Ga₅Al₃Se₄S₄ [#156], Ga(S)⁰ defect (site 2 of 4), simulation box of 48 atoms; rVV10; total magnetic moment per cell: 1.001 Bohr magnetons; highest spin magnetic moment among all atomic sites: 0.143 Bohr magnetons
YHf4Ru5 [P4/mmm], (110) surface, 4.6 Å film; HSE06 hybrid DFT; near-Fermi-level density of states (DOS, window half-width ≈ 0.2 eV): 0.674 states/eV per atom
NbCoGe(001) slab [#62], slab thickness = 3.5 Å; vdW-DF3-opt2; calculated energy gap: 0.00 eV
ScInAlN3 [P2/m]; DFT (PBEsol); calculated maximum gap around the Fermi energy: 1.269 eV; calculated electronic gap between occupied and empty levels: 1.269 eV
Zr3In2Al [P4/mmm]; BEEF-vdW (remark: doubtful: it includes the strain energy of another functional's geometry); E_form: -0.34 eV/atom
Hf₅In₃ [#65]; N12; near-Fermi-level density of states (DOS, window half-width ≈ 0.4 eV): 0.834 states/eV per atom
MnFeGe [#62]; PET-OMat-S (machine-learned potential); atomic volume: 13.3 Å3/atom
Ru₃CoAgAl₅ [#8], V(Ru)⁰ defect (next to 1 Ag, 7 Al, 2 Co and 4 Ru), 30-atom cell, chemical potentials of the pure elements; HSE06 hybrid DFT (remark: doubtful: it includes the strain energy of another functional's geometry); formation energy: 2.78 eV